PBEsol gives a neutral francium vacancy (6-fold site) in Fr4IrO4 in C2/m, #12 (36-atom supercell, elemental reference states) (remark: not the ground state) an E_form of 1.3 eV.